Computed values

formula & space group & functional & result \\
\hline
Co$_{3}$PbSn$_{5}$ & C2/m & r²SCAN & formation energy per atom 0.12 eV atom⁻¹ \\
Zn3Mo2O9 & P21/m & evGW0 & calculated band-gap energy 5.92 eV \\